Computed values

When CaEuAl8 in Cmmm is calculated with AM05 (remark: doubtful), the density of states within about 0.2 eV of the Fermi energy is 0.335 states/eV per atom and the spin polarization near the Fermi level is 11.76 %.